reaction Ir(EtCp)(cod)* → Ir(EtCp)* + cod* on Ir(211) precovered with 7.7 O per nm², 1.82 nm² cell, cod: 1,5-cyclooctadiene by r2SCAN+rVV10//rev-vdW-DF2 (remark: the same calculation in rev-vdW-DF2 missed its lab check on clean surfaces' barriers; any barrier to entering the layer is left out) => apparent activation energy relative to the gas-phase reactant -1.46 eV
CH3CH2I* → C2H5* + I*, Ru(0001), 1.9 chd nm⁻² precoverage, 1.59 nm² cell, chd: 1,3-cyclohexadiene by rev-vdW-DF2 (remark: this method missed its lab check on clean surfaces' barriers; any barrier to entering the layer is left out; further bonds break past the saddle) => apparent activation energy relative to the gas-phase reactant -1.10 eV
the reaction MoO2Cl2* → MoOCl2* + O* on Mo(110) precovered with 14.3 Al per nm², 1.12 nm² cell by rev-vdW-DF2 (remark: this method missed its lab check on clean surfaces' barriers) => apparent activation energy relative to the gas-phase reactant -3.03 eV, transition-state destabilization relative to the clean surface, both energies referenced to the gas (positive = less stable) 1.67 eV
reaction Ru(chd)(CO)3* → Ru(chd)(CO)2* + CO* on Al-terminated RuAl(100) precovered with 22.3 Ru per nm², 1.61 nm² cell, chd: 1,3-cyclohexadiene by RPBE//rev-vdW-DF2 (remark: the barrier may be too high, as the path starts above the reactants' lowest state; the search may have missed a lower arrangement of the layer) => apparent activation energy relative to the gas-phase reactant -2.21 eV
reaction SiH3N(CH3)2* → N(CH3)2* + SiH3* on Ru/Si-terminated CsCl-type RuSi(110) precovered with 16.5 Ru per nm², A = 0.97 nm² by optB88-vdW//rev-vdW-DF2 (remark: the same calculation in rev-vdW-DF2 missed its lab check on clean surfaces' barriers; the program warned about an electronic state; the path may rise further; only an estimate, as no saddle converged; a reactant or product has no intact minimum; further bonds break past the saddle) => apparent activation energy relative to the gas-phase reactant -0.72 eV
AlI3* → AlI2* + I* on Cl-precovered Al/Rh-terminated RhAl(110) (5.9 Cl/nm²), A = 1.01 nm² by r2SCAN+rVV10//rev-vdW-DF2 (remark: the same calculation in rev-vdW-DF2 missed its lab check on clean surfaces' barriers; the saddle has no imaginary mode on a rigid slab) => apparent activation energy relative to the gas-phase reactant -1.73 eV
the reaction Co(tmeda)Cl2* → Co(tmeda)Cl* + Cl* on Si-terminated CoSi2(111) precovered with 5.4 CH3 per nm², 1.49 nm² cell, tmeda: tetramethylethylenediamine by RPBE//rev-vdW-DF2 (remark: the surface itself rearranges; the barrier may be too low, as DFT didn't follow the whole path; any barrier to entering the layer is left out; the top lies below the separated reactants or products) => apparent activation energy relative to the gas-phase reactant -0.01 eV
reaction Mo(C6H6)2* → Mo(cyclo[CCHCHCHCHCH])(C6H6)* + H* on Si-terminated tetragonal MoSi2(112) precovered with 1.2 C6H6 per nm², A = 1.65 nm² by r2SCAN+rVV10//rev-vdW-DF2 (remark: the same calculation in rev-vdW-DF2 missed its lab check on clean surfaces' barriers) => apparent activation energy relative to the gas-phase reactant 0.04 eV
reaction Sc(MeCp)3* → Sc(cyclo[C(CH2)CHCHCHCH])(MeCp)2* + H* on Al/Sc-terminated Al3Sc(111) precovered with 2.5 CH3CH(CH2)CH3 per nm², A = 2.03 nm² by optB88-vdW//rev-vdW-DF2 (remark: the same calculation in rev-vdW-DF2 missed its lab check on clean surfaces' barriers; the surface itself rearranges; the layer rearranges into a higher form than its reference, and a lower one may exist; any barrier to entering the layer is left out) => apparent activation energy relative to the gas-phase reactant -0.59 eV
the reaction SiHCl3* → SiCl3* + H* on Si-terminated Mo3Si(110) precovered with 14.8 F per nm², 1.35 nm² cell by optB88-vdW//rev-vdW-DF2 (remark: the same calculation in rev-vdW-DF2 missed its lab check on clean surfaces' barriers; the layer has a lower arrangement that the search missed; the surface itself rearranges; counts from the reactant's rearranged layer; the top may be too high, as its layer is in a higher form than the reactant's; may include a further rebuilding of the surface; the barrier may be too low, as DFT didn't follow the whole path) => apparent activation energy relative to the gas-phase reactant 1.12 eV
reaction Al(Cp)* → Al* + (Cp)* on Al-terminated NiAl(100) by optB88-vdW//rev-vdW-DF2 (remark: the same calculation in rev-vdW-DF2 missed its lab check; the barrier may be far too high, as the path may not begin at the reactant's lowest pose) => apparent activation energy relative to the gas-phase reactant -2.01 eV
the reaction Rh(hfac)(CO)2* → Rh(CF3C(O)CC(CF3)O)(CO)2* + H* on Rh(111) precovered with 23.5 B per nm², 1.57 nm² cell, hfac: hexafluoroacetylacetonate by r2SCAN+rVV10//rev-vdW-DF2 (remark: the same calculation in rev-vdW-DF2 missed its lab check on clean surfaces' barriers; the layer has a lower arrangement that the search missed; the barrier may be too high, as the path starts above the reactants' lowest state; the surface itself rearranges; the layer rearranges into a higher form than its reference, and a lower one may exist; the search may have missed a lower arrangement of the layer; only an estimate, as no saddle converged; the slab's lower magnetic state isn't used) => apparent activation energy relative to the gas-phase reactant -1.69 eV, transition-state destabilization relative to the clean surface, both energies referenced to the gas (positive = less stable) 1.08 eV